How well do first-principles methods describe delta-TaN (Fm-3m)?

### Lattice constant a
| source | value | notes |
|---|---|---|
| B3LYP | 4.428 Å | calculated |
| PBE | 4.417 Å | calculated |
| HSE06 | 4.374 Å | calculated |
| OFR2 | 4.388 Å | calculated |
| vdW-DF3-opt2 | 4.397 Å | calculated |
| optB86b-vdW | 4.399 Å | calculated |
| PBE0 | 4.381 Å | calculated |
| r2SCAN+D3 | 4.382 Å | calculated |
| r2SCAN0 | 4.372 Å | calculated |
| PBEsol | 4.379 Å | calculated |
| PBE+D3 | 4.385 Å | calculated |
| r2SCAN | 4.397 Å | calculated |
| LDA | 4.359 Å | calculated |
| BLYP | 4.47 Å | calculated |
| experiment | 4.323 Å | cubic, powder |
| experiment | 4.33 Å | cubic |
| experiment | 4.336 Å | δ, NaCl type, 298 K |
| experiment | 4.385 Å | NaCl type, prepared at high pressure |

### Density
| source | value | notes |
|---|---|---|
| r2SCAN | 15.24 g/cm³ | calculated |
| PBEsol | 15.43 g/cm³ | calculated |
| LDA | 15.63 g/cm³ | calculated |
| r2SCAN+rVV10 | 15.34 g/cm³ | calculated |
| PBE | 15.03 g/cm³ | calculated |
| HSE06 | 15.4 g/cm³ | calculated |
| experiment | 15.6 g/cm³ | δ, fcc |

### Band gap
| source | value | notes |
|---|---|---|
| HSE06 | 0.00 eV | calculated |
| PBEsol | 0.00 eV | calculated |
| PBE+SOC | 0.00 eV | calculated |
| r2SCAN | 0.00 eV | calculated |
| HISS | 0.00 eV | calculated |
| TPSS | 0.00 eV | calculated |
| LDA | 0.00 eV | calculated |
| vdW-DF | 0.00 eV | calculated |
| LDA (VWN) | 0.00 eV | calculated |
| r2SCAN+rVV10 | 0.00 eV | calculated |
| PBE | 0.00 eV | calculated |
| AM05+SOC | 0.00 eV | calculated |
| HSEsol | 0.00 eV | calculated |
| revPBE | 0.00 eV | calculated |
| experiment | 0 eV | NaCl type, a metal, no gap |